1. orthorhombic Y5Sb2Te2 (Cmce): r2SCAN+rVV10 plasma frequency 1.72 eV, root mean square (RMS) electron velocity on the Fermi surface 2.12 ×10⁵ m/s, bulk resistivity × electron mean free path 39.3 ×10⁻¹⁶ Ω m², minimum unscreened plasma frequency 1.69 eV, maximum Drude plasma frequency 1.77 eV, resistivity scaling figure of merit ρλ for the best axis 37.2 ×10⁻¹⁶ Ω m²
2. trigonal K6V3Cl14 (P3): r2SCAN+U+rVV10 E_VBM − E_VBM(opposite spin) 2.03 eV, fully spin-polarised energy range at the bottom of the conduction band 0.90 eV
3. monoclinic Hg2ReO5(OH) (Cm): r2SCAN+rVV10 shifted to the HSE06 gap long-wavelength limit of the optical refractive index n∞ 2.00, high-frequency dielectric constant 4.02, optical constant n at 589 nm 2.06, long-wavelength Δn 0.129, optical anisotropy Δn (589 nm) 0.137, reciprocal dispersive power 25
4. monoclinic La4Al6O15 (C2/c): r²SCAN band gap pressure coefficient 60.5 meV/GPa, theoretical volume deformation potential of the band gap aV -5.03 eV, theoretical hydrostatic deformation potential of the lowest direct gap (dE/d ln V) -4.24 eV, inverse volume compressibility 83.2 GPa